DFT results

| crystal | symmetry | theory | result | experiment |
|---|---|---|---|---|
| HoNi5Si2 | Immm | r2SCAN | calculated density 8.23 g/cm3; ΔE vs. competing phases 39 meV atom⁻¹; density of states at the Fermi level 0.47 per eV per atom | - |
| Nb$_{16}$ScBi$_{15}$O$_{64}$ | P1, triclinic | r2SCAN | calculated density 7.25 g/cm3; ΔE vs. competing phases 16 meV atom⁻¹; cohesion energy 5.72 eV atom⁻¹ | - |
| SnSc$_2$C | P6$_3$/mmc, hexagonal | r2SCAN | calculated density 5.02 g/cm3; ΔE vs. competing phases -38 meV atom⁻¹; cohesion energy 5.52 eV atom⁻¹; density of states at the Fermi level 0.41 per eV per atom | - |
| Zn$_3$CdS$_4$ | P$\bar{4}$3m, cubic | r²SCAN+rVV10 | calculated density 4.39 g/cm3; ΔE vs. competing phases 17 meV atom⁻¹; cohesion energy 3.24 eV atom⁻¹ | - |
| SnBa$_2$S$_4$ | P2$_1$/c, monoclinic | r²SCAN+rVV10 | calculated density 4.31 g/cm3; ΔE vs. competing phases -4 meV atom⁻¹; cohesion energy 4.57 eV atom⁻¹ | density = 4.09 g/cm³ (α, monoclinic, directly measured density) |
| CsCl-type CoTi | - | r²SCAN+rVV10 | calculated density 6.71 g/cm3; ΔE vs. competing phases -79 meV atom⁻¹; cohesion energy 5.36 eV atom⁻¹; density of states at the Fermi level 0.58 per eV per atom | - |
| Bi2O2(SO3) | Pc | r²SCAN+rVV10 | calculated density 7.16 g/cm3; ΔE vs. competing phases 85 meV atom⁻¹; cohesion energy 4.20 eV atom⁻¹ | - |
| La2ZnNiO6 | R-3 | r2SCAN | calculated density 7.19 g/cm3; ΔE vs. competing phases -34 meV atom⁻¹; cohesion energy 5.65 eV atom⁻¹ | - |